Calculated properties

We ran r²SCAN+U on Mg6NiMnO8 [P4/mmm, #123] and found that its root-mean-square displacement of Mg along one axis at 298 K is 0.065 Å, its root-mean-square displacement of Ni along one axis at 298 K is 0.061 Å, its root-mean-square displacement of Mn along one axis at 298 K is 0.063 Å and its root-mean-square displacement of O along one axis at 298 K is 0.065 Å.
When FeC6N6H4 [P21/c] is calculated with r²SCAN and r²SCAN+rVV10, the static dielectric constant κ is 4.7.
We ran DFT-r2SCAN on potassium neodymium double tungstate [C2/m, #12] and found that its high-frequency edge of the phonon DOS is 960 cm-1, its frequency of the highest longitudinal optical (LO) mode at the Γ point is 954 cm-1, its average phonon frequency is 362 cm-1, its Debye temp. (from avg. phonon frequency) is 695 K, its largest gap in the phonon spectrum is 48 cm-1 and its zero-point energy is 67.4 meV/atom.
We ran DFT-r2SCAN on Ba2Cu2O5 [Pna21] and found that its static dielectric constant κ is 11.3.